At the EAM (force field) level, TiPdAl in P6₃/mmc shows a lowest ω_opt(Γ) (< 0 if imaginary) of -31.52 cm⁻¹.

According to LDA (VWN), cubic CaSiO₃ perovskite (-3% uniaxial strain along [001]) has a computed E_gap of 4.0 eV.

According to r2SCAN+rVV10, CSe₂ in Pa3̄ (at 1.5 GPa) has an electron effective mass m* of 1.48 mₑ.

At the DFT-r2SCAN level, MgV₂ZrO₆ in R3 (spins ferromagnetic) shows a ΔE_f of -3.0 eV per atom.

According to PBEsol+U+SOC, Rb₂CrCl₂Br₂ in I4/mmm (spins alternating (001) planes) has an electronic DOS in a window of about ±0.4 eV centered on the Fermi energy of 0.130 states/eV per atom, a largest atomic spin magnetic moment of 3.899 μB and a maximum magnitude of the site-projected orbital moment of 0.013 μB.

According to DFT-PBEsol, Y₂STeH₂ in P3̄m1 has a computed E_gap of 1.5 eV.

At the SOGGA level, Cd₄SnO₅ in I4 shows a harmonic mean of the directional hole effective masses of 1.116 mₑ.

According to DFT-HSE06, Cs₂InSb in P2₁/m (+1% uniaxial strain along [010], other dimensions held) has a computed E_gap of 0.8 eV.

According to DFT (LDA), MnFe₄Al₃ in P4/mmm (remark: doubtful) has a lowest ω_opt(Γ) (< 0 if imaginary) of 135.1 cm⁻¹.

According to PBEsol+D3(BJ)-ATM, KCN in Cc (at 1.5 GPa) has an average volume per atom of 20 Å³/atom.

At the DFT-HSE06 level, AlB₄N₅ in I4̄m2 (-1% biaxial strain in the (100) plane) shows a computed minimum direct band gap of 4.962 eV, an energy relative to the unstrained structure of 4.054 meV/atom and a ⟨σ_∥⟩ (tension positive) of -9.581 GPa.

According to DFT (LDA), BeZn₃TeS₃ in Imm2 (Cm order with 42% unlike pairs) (remark: doubtful: it includes the strain energy of another functional's geometry) has an energy difference ΔE with respect to the R3m ordered configuration of 9.906 meV/atom.